DFT results

Task: estimate the PBEsol on HSE06 geometries result for the point defect Pt_{Si} in Si (charge -1, spin 1/2, about C1 symmetry, nucleus: Si with 4 Si at 2.35 to 2.36 Å, 3.73 Å from the atom with the most spin) (remark: not the lowest state that a search found; the ground state is unsure; the isotropic part lacks core polarization).
Answer: ²⁹Si isotropic hf coupling (A_xx + A_yy + A_zz)/3 -20.3 MHz and ²⁹Si anisotropic hyperfine parameter b (with A∥ = a + 2b) -2.25 MHz

Q: What does r2SCAN ΔSCF on r2SCAN+rVV10 geometries give for an O atom (in C2H6GaO; bonded to H and Ga, and to Ga of the surface) of the adsorbed product of the step O-GaEt2* + H2O → O-GaEt(OH)* + C2H6 (earlier: GaEt3 binds at O-H and loses Et as C2H6) on amorphous InGaZnO4 with 6.9 OH per nm² (coverage 0.86 per nm²) (remark: its lab check passed, but had no case like this; one small patch, and a learned potential made the glass; the surface is metastable, as it has a lower form; the product may have lower forms)?
A: The O 1s XPS binding energy referred to the vacuum level of the surface before adsorption and calibrated to a single measured peak is 537.67 eV, the ΔBE(O 1s) vs. the substrate peak is 3.12 eV, the O 1s initial-state shift vs. the substrate line is 1.52 eV and the final-state contribution to the O 1s core-level shift relative to the substrate peak is 1.60 eV.

Task: estimate the r2SCAN-D4//PBE0-D3(BJ) result for the gas-phase reaction Zn(OiPr)2 + H2O → Zn(OH)(OiPr) + iPrOH (remark: not checked against measurements).
Answer: 298 K reaction enthalpy 2.6 kJ mol⁻¹

Q: What does optB88-vdW//r2SCAN+rVV10 give for the reaction [C2H5O]* + Mo(PhEt)2 → [C2H5O]Mo(PhEt)* + PhEt (Mo(PhEt)2 = bis(ethylbenzene)molybdenum) at a full inhibitor layer of ethanol (bound by EtOH → C2H5O* + ½ H2; 6.7 per nm²), less one molecule per cell, on clean (100) surface of TiN (1.78 nm² supercell) (remark: not checked against measurements)?
A: The ΔE, separated reactants → adsorbed products is 0.87 eV.

Q: What does rev-vdW-DF2 give for the reaction CH2C* → CHC* + H* on Si-terminated NiSi2(111) (remark: this method missed its lab check)?
A: The forward barrier E_a,fwd, referenced to the adsorbed reactant is 1.49 eV.

Task: estimate the transition-state theory on r2SCAN+rVV10 result for the reaction Mo(C6H6)2 → Mo(C6H6)* + C6H6 on amorphous Si3N4 with 4.3 NH2 and 4.3 NH per nm² (1.16 nm² cell, gas at 10 Pa) (remark: this method missed its lab check on sticking probabilities; a lower path may exist; its edge-sharing tetrahedra may be unusually reactive; one patch of a glass that a learned potential made; the saddle may be that of another motion; the slab has a lower form).
Answer: activation energy for reaction out of the adsorbed state from the Arrhenius equation at 250 °C 2.08 eV, log10 of the first-order pre-exponential factor for reaction of the adsorbed species in s⁻¹ at 250 °C 12.5, lg(k/s⁻¹) for the reaction starting from the adsorbed state, 250 °C -7.5 and log10 of the rate constant of the reverse reaction in s⁻¹ at 250 °C 3.6

Task: estimate the DFT (r2SCAN) result for a substitutional Bi impurity at the Al site in alpha-alumina in #167 (lowest-energy configuration for each charge state) (remark: not checked against measurements).
Answer: (+2/+1) charge transition level above the VBM 1.68 eV, d(E_T − E_V)/dp, +2/+1 level 6 meV/GPa and pressure dependence of the (+2/+1) level depth below E_C, d(E_C − E_T)/dP 43 meV/GPa

Task: estimate the rev-vdW-DF2 result for the reaction CCC* → C2* + C* on Ru(10-11) (remark: this method missed its lab check).
Answer: forward barrier E_a,fwd, referenced to the adsorbed reactant 0.85 eV

Task: estimate the DFT (r2SCAN) result for a Zn atom (bonded to 4 O; 2.94 Å from the defect) at an O vacancy holding one H (charge +1; as H on metal; the missing O was bonded to 2 In and 2 Zn; nearest metals Zn at 1.9 Å, In at 2.1 Å, In at 2.3 Å, Zn at 2.9 Å and Zn at 3.5 Å) in amorphous In-Zn mixed oxide with a molar In-to-Zn ratio of 1:2 (remark: not checked against measurements; a learned potential made the glass; without the cell's charged background, about 0.2 eV higher per unit of positive charge; with the core hole its sign may differ).
Answer: Zn 1s BE shift (initial state only) vs. mean Zn BE of the defect-free film 0.12 eV and Zn 1s BE shift (initial state only, same atom, defective minus pristine) -0.05 eV

Q: What does ωB97M-V//r2SCAN+rVV10 with a CCSD(T) cluster correction give for the reaction SiHCl(g) → SiHCl* (addition to dangling bonds; one Si atom bonds to the bare site) at a bare Si atom on 4H-SiC(11-20) with all other sites capped by H (H* on an C next to the site, 1.07 nm² cell) (remark: not checked against measurements)?
A: The reaction energy from separated reactants to product is -2.22 eV.

Q: What does r2SCAN-D4//ωB97X-D3(BJ) give for the gas-phase dissociative ionization e⁻ + ZrCl3(SMe) → ZrCl3 + SMe⁺ + 2 e⁻ (remark: not checked against measurements)?
A: The E_th (thermochemical, 0 K) is 12.62 eV.

Task: estimate the HSE06 on r2SCAN geometries result for an O atom (bonded to 3 In and 1 Ga; 2.89 Å from the defect) at an O vacancy holding one H (charge -1; as H on metal; the missing O was bonded to 2 In and 1 Ga; nearest metals In at 1.8 Å, In at 2.2 Å, Ga at 2.9 Å, Ga at 3.2 Å and Ga at 3.2 Å) in amorphous In-Ga mixed oxide with a molar In-to-Ga ratio of 2:1 (remark: such values missed their lab check; a learned potential made the glass; it may ionize in a larger cell; metals trap two of the electrons, and in HSE06 such forms are almost never as stable as charge +1).
Answer: C_Q(¹⁷O) -3.75 MHz